| Formula | Symmetry | System | Functional | Result |
|---|---|---|---|---|
| orthorhombic Al₃Ga₂Sb₅(100) surface | Imm2, no. 44 | film thickness 8.7 Å | PET-OMat-S (machine-learned potential) | surface formation energy 0.51 J/m2 |
| orthorhombic GeO₈Sn₃ | Cmmm, no. 65 | - | PBE0@PBE | computed largest Eg near the Fermi energy 3.420 eV; computed energy of the lowest unoccupied state relative to the highest occupied state 3.420 eV |